Calculated properties

surface decomposition of Al(CH3)2ClI* to Al(CH3)2Cl* + I* on the Al termination of θ-CuAl2(001) was studied in rev-vdW-DF2 (remark: the saddle has no imaginary mode on a rigid slab), where its length of the breaking Al-I bond in the transition state equals 3.17 Å, its net adsorbate charge at the transition state from Bader analysis equals -1.13 e and its zero-point energy contribution to the forward activation barrier equals -0.01 eV.
Within rev-vdW-DF2, the cleavage of one Al–I bond of Al(acac)I2* to yield Al(acac)I* and I* on the Al/Sc-terminated (111) surface of Al3Sc (acac: acetylacetonate) is found to have a length of the breaking Al-I bond in the transition state of 3.45 Å, an abs(ν_imag) at the TS, rigid slab of 36 cm-1, a net adsorbate charge at the transition state from Bader analysis of -2.84 e and a zero-point energy contribution to the forward activation barrier of -0.02 eV.
Within rev-vdW-DF2, Al(CH3)I2(ads) → Al(CH3)I(ads) + I(ads) on Al-terminated Al3Ta(110) is found to have a length of the breaking Al-I bond in the transition state of 4.57 Å, an abs(ν_imag) at the TS, rigid slab of 16 cm-1, a net adsorbate charge at the transition state from Bader analysis of -0.93 e and a zero-point energy contribution to the forward activation barrier of -0.01 eV.
Within rev-vdW-DF2, AlHI2* → AlHI* + I* on Al/Ir-terminated IrAl(110) (remark: the barrier may be too low, as DFT didn't follow the whole path) is found to have a length of the breaking Al-I bond in the transition state of 3.28 Å, an abs(ν_imag) at the TS, rigid slab of 22 cm-1, a net adsorbate charge at the transition state from Bader analysis of 0.48 e and a zero-point energy contribution to the forward activation barrier of -0.02 eV.
the reaction AlI* → Al* + I* on Al/Ni-terminated NiAl(110) precovered with 3.2 I per nm² (0.94 nm² cell) was studied in rev-vdW-DF2 (remark: the barrier may be too high, as the path starts above the reactants' lowest state; an earlier saddle may be higher), where its length of the breaking Al-I bond in the transition state equals 4.15 Å, its abs(ν_imag) at the TS, rigid slab equals 35 cm-1, its net adsorbate charge at the transition state from Bader analysis equals 0.19 e and its zero-point energy contribution to the forward activation barrier equals -0.03 eV.
Within rev-vdW-DF2, AlI3(ads) → AlI2(ads) + I(ads) on Al-terminated Al3Ti(110) (remark: it probably has a faster way to split) is found to have a length of the breaking Al-I bond in the transition state of 3.01 Å, an abs(ν_imag) at the TS, rigid slab of 14 cm-1, a net adsorbate charge at the transition state from Bader analysis of -1.22 e and a zero-point energy contribution to the forward activation barrier of 0.00 eV.
Within rev-vdW-DF2, the reaction Al(CH3)I2* → Al(CH3)I* + I* on Cu(111) is found to have a length of the breaking Al-I bond in the transition state of 3.85 Å, an abs(ν_imag) at the TS, rigid slab of 43 cm-1, a net adsorbate charge at the transition state from Bader analysis of 0.29 e and a zero-point energy contribution to the forward activation barrier of -0.01 eV.
the reaction Al(EtCp)I2* → Al(EtCp)I* + I* on Al/Co-terminated CoAl(110) was studied in rev-vdW-DF2 (remark: the barrier may be far too high, as the path may not begin at the reactant's lowest pose), where its length of the breaking Al-I bond in the transition state equals 3.52 Å, its abs(ν_imag) at the TS, rigid slab equals 27 cm-1, its net adsorbate charge at the transition state from Bader analysis equals -0.70 e and its zero-point energy contribution to the forward activation barrier equals -0.01 eV.